Computed values

- isolated Mg atom on a single MoTe$_2$ layer: transition-state theory on r²SCAN+rVV10 (remark: this method missed its lab check on barriers; only a scale, as the barrier is under 3 kT) rate constant k$_{hop}$(25 °C) per path, easiest direction 1.9e+11 s⁻¹, rate constant k$_{hop}$(100 °C) per path, easiest direction 3.4e+11 s⁻¹, rate constant k$_{hop}$(250 °C) per path, easiest direction 6.6e+11 s⁻¹, rate constant k$_{hop}$(400 °C) per path, easiest direction 9.5e+11 s⁻¹
- amorphous InGaZnO$_4$, O atom (bonded to 2 In, 1 Ga and 1 Zn; 2.57 Å from the defect) at an O vacancy with one H 2.7 Å away (charge -1; as H on metal; the missing O was bonded to 1 In and 2 Zn; the metals nearest to the vacant site are Zn at 1.2 Å, Zn at 1.8 Å, In at 2.3 Å, Ga at 2.9 Å and Ga at 2.9 Å): LAK on r²SCAN geometries (remark: such values missed their lab check; a learned potential made the glass; metals trap two of the electrons, and in HSE06 such forms are almost never as stable as charge +1) C_Q(¹⁷O) -2.42 MHz
- Ge2O≡Si• center near the interface of HfO$_2$/SiO$_2$ with Si$_{0.75}$Ge$_{0.25}$(001) coherently strained to Si, 0.4 Å into the Si0.75Ge0.25 from interface 4, the lower (001) face of Si0.75Ge0.25 against SiO2, total charge 0, reaction: Si• + HCl → Si-Cl + H: LC-ωPBE (remark: one path at one site in one model; not checked against measurements) reaction energy at infinite separation of reactants and products 0.07 eV
- Ag in place of one Mo atom 2.5 Å below the Mo(111) surface: BEEF-vdW on rescaled rev-vdW-DF2 geometries (remark: the same calculation in rev-vdW-DF2 missed its lab check on pure metals) E$_f$(Ag_Mo) with respect to solid Ag and Mo 2.39 eV, ΔE$_{seg}$ (this site minus the equivalent site at 5.2 Å depth) 0.07 eV
- atomic H adsorbed on Al-terminated RuAl(100) precovered with 16.7 H per nm², 1.07 nm² cell: rev-vdW-DF2 (remark: the layer rearranges into a higher form than its reference, and a lower one may exist) adsorbate net charge from Bader charge analysis -0.72 e, Δφ on adsorption -0.06 eV, highest harmonic wavenumber of the adsorbate 1781 cm⁻¹
- one Cl atom replacing one O atom in amorphous In-Ga-Zn oxide (In:Ga:Zn atomic ratio 2:1:1): HISS (remark: a learned potential made the glass; not checked against measurements; a lower hop is often missed; one hop doesn't show how mobile it is) standard deviation over sites of the lowest single-hop barrier for Cl migration, charge +1 0.82 eV
- 4H-SiC with a nitrided SiO$_2$ dielectric on its polar faces, interstitial H (charge -1; 2.1 Å into the 4H-SiC from the interface at the C face (000-1) of 4H-SiC; nearest its centre are H at 0.0 Å, C at 1.1 Å and C at 1.9 Å) in a stack: PBEsol on HSE06 geometries (remark: atoms' shifts narrowly missed their lab check; one small model of the interface) defect-induced C 1s BE shift in the initial-state approximation (one atom, 3.3 Å from the defect center) -0.30 eV, defect-induced N 1s BE shift in the initial-state approximation (one atom, 3.3 Å from the defect center) -0.39 eV, defect-induced Si 2p BE shift in the initial-state approximation (one atom, 3.4 Å from the defect center) -0.30 eV, defect-induced O 1s BE shift in the initial-state approximation (one atom, 3.4 Å from the defect center) -1.18 eV
- intergranular S in hcp Ru (Σ7 (0001) twist boundary), Ru-site substitution, solute areal density 0.75 nm⁻²: r²SCAN + Landauer transport (remark: this method missed its lab check on pure metals' clean boundaries; may not be converged) excess specific resistance relative to the clean boundary 0.004 fΩ m², specific resistance 0.631 fΩ m², mean electron reflectance 51.6 %, area-normalised Landauer conductance, G/A 0.8165 ×10¹⁵ S/m²
- clausthalite (PbSe), La replacing Pb, Δμ$_i$ = 0 for all elements, relative to the elemental phases: r²SCAN+rVV10 with HSE06 band edges (remark: not checked against measurements) defect formation energy E^f for a mid-gap Fermi level -4.04 eV, equilibrium charge state for a mid-gap Fermi level 1 e
- GaAs, Nb replacing Ga, q = +1, S = 1/2, n$_{def}$ = 1 × 10²⁰ cm⁻³, no scattering by free electrons or holes: r²SCAN + T-matrix and Boltzmann transport (remark: this method missed its lab check on dopants that give free carriers; the defect's scattering is probably a little low; leaves out scattering by the defect's spin or reorientation; sensitive to a small gap between the defect's levels) average defect scattering rate of 0.5 THz phonons from the force-constant difference alone 0.091 ns⁻¹, average defect scattering rate of 1 THz phonons from the force-constant difference alone 2.1 ns⁻¹, average defect scattering rate of 1.5 THz phonons from the force-constant difference alone 21 ns⁻¹, average defect scattering rate of 2 THz phonons from the force-constant difference alone 74 ns⁻¹, average defect scattering rate of 3 THz phonons from the force-constant difference alone 45 ns⁻¹, average defect scattering rate of 4 THz phonons from the force-constant difference alone 7.1 ns⁻¹
- bare ZrN(100), ordered monolayer of the phosphonic acid C8H19O3P (R-PO(OH)2 → RPO3H* + ½ H2, R = octyl), 3.18 molecules per nm², 1 per cell: optB88-vdW on rev-vdW-DF2 geometries (remark: this kind of calculation missed its lab check; such changes were mostly too negative; noisy by about 0.05 eV) ΔΦ 0.21 eV
- Mo(110)/w-Al$_{0.67}$Sc$_{0.33}$N(0001)/Mo(110) capacitor in short circuit, 8 cation planes thick, ordered alloy with zigzag chains of the rarer cation, bcc Mo strained to fit the film, abrupt single-domain model, with 1/3 N removed for each outermost cation at its top interface, at the top electrode: PBEsol with a finer k-mesh on r²SCAN+rVV10 geometries (remark: the same calculation in r2SCAN+rVV10 missed its lab check; includes any change in the interface's bonding) n-type Schottky barrier for P away from the electrode relative to P toward it -0.16 eV
- initially clean Si(100)-p(2×2) buckled-dimer surface with Cl at a coverage of 13.5 × 10¹⁴ cm⁻², one impact of a neutral 25 eV Ar atom, at normal incidence, lateral offsets 1.76 Å from Cl (2.7 Å down from the top) and 1.50 Å from Si (7.7 Å down from the top), surface at 0 K, at F$_{max}$ on the projectile: r²SCAN (remark: not checked against measurements; one trajectory, not a mean) system potential energy measured from that of the unperturbed target and the free projectile 13.87 eV
- a-In–Ga–Zn–O with cation ratio In:Ga:Zn = 1:2:1, O atom (bonded to 1 In, 2 Ga and 1 Zn; 2.83 Å from the defect) at interstitial H (charge -1; as H on metal; nearest metals Ga at 1.5 Å, Zn at 2.3 Å, Ga at 3.1 Å, Ga at 3.2 Å and Ga at 3.2 Å): r²SCAN (remark: such values missed their lab check; a learned potential made the glass; usually not the lowest form at this charge; the sign means little, as η is near 1) C_Q(¹⁷O) 1.41 MHz, η$_Q$ 0.91
- amorphous In-Ga-Zn oxide (In:Ga:Zn = 3:2:1), In atom (bonded to 6 O at 2.11 to 2.37 Å), defect-free, quenched sample 6: LAK on r²SCAN geometries (remark: such values missed their lab check, which had only other elements; a learned potential made the glass) QCC C_Q for In-115 199 MHz
- reaction Ni(dmap)* + H* → Ni* + Hdmap* on Al-terminated Ni2Al3(10-11), Hdmap: 1-dimethylamino-2-propanol, dmap: 1-dimethylamino-2-propoxide: r²SCAN+rVV10//rev-vdW-DF2 (remark: this method puts whole depositions too far uphill) Δ$_r$E for separately adsorbed species 2.10 eV
- reaction Rh(MeCp)(chd)* → Rh(MeCp)* + chd* on Rh(211) precovered with 7.9 O per nm², 1.78 nm² cell, chd: 1,3-cyclohexadiene: RPBE//rev-vdW-DF2 (remark: the barrier may be too high, as the path starts above the reactants' lowest state; the surface itself rearranges; the layer rearranges into a higher form than its reference, and a lower one may exist; it binds differently on the clean surface; the clean surface's value is doubtful) transition-state destabilization relative to the clean surface, both energies referenced to the gas (positive = less stable) 3.28 eV
- SiClCH2CHCH2 adsorbed on Co/Si-terminated CoSi2(110): rev-vdW-DF2 (remark: the surface itself rearranges) adsorbate net charge from Bader charge analysis -0.99 e, work-function difference between the surface with and without the adsorbate, one adsorbate per 1.21 nm² -0.20 eV, highest harmonic wavenumber of the adsorbate 2973 cm⁻¹
- amorphous In-Ga-Zn oxide (In:Ga:Zn = 2:1:3), hydroxyl's O at interstitial H (charge +1): LAK on r²SCAN geometries (remark: such values missed their lab check; a learned potential made the glass; some sites include a lasting rearrangement of the glass) ¹⁷O NQCC magnitude abs(C_Q), averaged over the 5 sites where it is bonded to 1 In, 1 Ga and 1 Zn 5.73 MHz, mean absolute nuclear quadrupole coupling constant C_Q of oxygen-17 across the 5 sites bonded to 1 indium and 2 zinc neighbours 4.92 MHz, mean abs(C_Q) of ¹⁷O over 5 sites coordinated by 3 Zn 4.99 MHz
- Al(CH$_3$)$_3$* → Al(CH$_3$)$_2$* + CH$_3$* step on a mixed Al/Co-terminated CoAl(110) slab carrying 3.3 co-adsorbed PF$_3$ per nm², cell cross-section 0.91 nm^2: rev-vdW-DF2 (remark: this method missed its lab check on clean surfaces' barriers; no saddle, as the path falls straight to the products; DFT didn't follow the whole path) peak energy of the proposed reaction pathway with respect to the gaseous reactant -0.70 eV
- HfZrO4 [Pc], Sc on Hf's site next to W on Hf's site, polar orthorhombic phase, Hf and Zr in alternate (001) planes, charge +1, atom: Sc with 7 O at 2.05 to 2.38 Å, part of the defect: PBEsol ΔSCF on r²SCAN geometries (remark: such values missed their lab check, which had only other elements) Sc 2p core-level shift with respect to Sc_Hf in the -1 charge state 0.37 eV
- monoclinic HfO2 [P21/c], Ta on Hf's site next to Y on Hf's site, in its lowest form at each charge: r²SCAN (remark: not checked against measurements) relaxation volume ΔV$_{rel}$ of the 0 charge state 3.5 Å3, dE_f/dε for biaxial strain in the (001) plane, tension positive, q = 0 -59 meV/%, formation energy change per unit tensile strain under [100] uniaxial stress, defect charge 0 -21 meV/%
- hydrogen interstitial (H_i) in amorphous Sn-Zn oxide with Sn:Zn = 1:1, 155-atom supercell, sample 2: DD-PBE0 (remark: a learned potential made the glass; not checked against measurements) depth of the thermodynamic transition level ε(+1/-1) below the CBM, using the most stable site for each charge -0.21 eV
- vanadium segregated at the Mo(001)∥TiN(001) coincidence interface, 0.79 nm² of interface per solute atom, surface cell ratio 8:9, relative rotation 45°, residual TiN strain -0.7% / -0.7%: r²SCAN (remark: not checked against measurements; an idealized interface, with no sites tried inside the TiN) solute free-surface segregation energy, TiN fracture surface vs bulk Mo substitutional site (negative if favourable) 3.20 eV
- α-cristobalite SiO2(101) with 4.9 single silanols per nm², surface O atom (bonded to Si, and to Zr of the adsorbate; 0.3 Å below the adsorbate-free surface's top heavy atom) beside the adsorbed product of the step O-Zr(NEtMe)3* + NH3 → O-Zr(NH2)(NEtMe)2* + HNEtMe (earlier: Zr(NEtMe)4 binds at O-H and loses NEtMe as HNEtMe), coverage 0.61 per nm²: r²SCAN ΔSCF on r²SCAN+rVV10 geometries (remark: its lab check passed, but had no case like this; the product may have lower forms) O 1s core ionization energy (relative to the vacuum level of the surface with no adsorbate, calibrated using one experimental peak) 536.24 eV, E$_B$(O 1s) − E$_B$(substrate O 1s) -1.74 eV, O 1s initial-state shift vs. the substrate line -1.00 eV, ΔBE_final(O 1s) vs. substrate peak -0.74 eV
- W-for-Al substitution at the CSL interface of Al$_3$Sc(111) and WC-type TaN(0001) (N-terminated), 0.87 nm² of interface per solute atom, surface cell ratio 1:4, relative rotation 0°, residual TaN strain -1.6% / -1.6%: GGA-PBEsol (remark: not checked against measurements; an idealized interface, with no sites tried inside the TaN; a lower, rearranged form isn't counted) segregation energy at the most stable site, relative to a substitutional site in bulk Al$_3$Sc (negative = favorable segregation) -0.25 eV
- C [Fd-3m], As on C's site next to interstitial C, charge +2, spin 1/2, about Cs symmetry, nucleus: C with 4 C at 1.48 to 1.58 Å, 2.2 Å from the atom with the most spin, mean of 2 alike: DD-PBE0 on HSE06 geometries isotropic HFCC for ¹³C 25.0 MHz, anisotropic ¹³C HFC A$_{aniso}$ (A∥ = A$_{iso}$ + 2A_aniso) 2.55 MHz, integrated spin magnetization in the atom's Voronoi volume 0.019 electrons
- AlN, N vacancy paired with Si replacing Al, charge -1, spin 1/2, about Cs symmetry, nucleus: Al with 4 N at 1.86 to 1.90 Å, 5.24 Å from the atom with the most spin, mean of 2 alike: HSE ²⁷Al quadrupolar coupling constant -2.43 MHz, quadrupolar asymmetry parameter η$_Q$ 0.87, integrated spin magnetization in the atom's Voronoi volume 0.010 electrons, s contribution to the site's PAW-sphere spin magnetisation 0.003 electrons, p-projected spin magnetization within the atom's PAW sphere 0.004 electrons, N$_d$↑ − N$_d$↓ in the atom's PAW sphere 0.001 electrons
- rocksalt MgO/ZnO (111) superlattice, (m, n) = (2, 2) cation planes, relaxed to stress σ = 0, SG R$\bar{3}$m, pc axes a ≤ b ≤ c, single domain, T = 0 K, const. strain: DFT-LDA (remark: not checked against measurements; r2SCAN+rVV10 misses the rise in permittivity seen in real (Be,Mg)O films) static relative permittivity ε$_r$ (lowest principal value) 13.6, median eigenvalue of the static permittivity tensor ε$_s$ 16.3, maximum static dielectric eigenvalue ε$_{max}$ 16.3
- Ta [Im$\bar{3}$m], free-standing [111] nanowire (d = 1.97 nm), periodic cell containing 48 atoms: PBEsol on rescaled r²SCAN geometries density of states at the Fermi level 1.17 states/(eV atom)
- alpha-Ga2O3 [R-3c], P on O's site, in the growth that favours it most, with chemical potentials relative to the elements of -0.71 eV for P and -3.23 eV for O: r²SCAN with HSE06 band edges (remark: an unsure finite-size correction; not checked against measurements) E$_f$(q = +6, E$_F$ = E$_{VBM}$) -10.09 eV
- InP [F$\bar{4}$3m], C_P at the P core of the 90° Shockley partial dislocation, Burgers vector 1/6⟨112⟩, line along ⟨110⟩, glide plane (111), core structure: glide set, with the double-period reconstruction, one defect per 16.7 Å of line: HSE06 on r²SCAN geometries (remark: not checked against measurements) lowest-formation-energy charge state in the dislocation core, E$_F$ at midgap -1 e, most stable charge state in the bulk with the Fermi level at mid-gap -1 e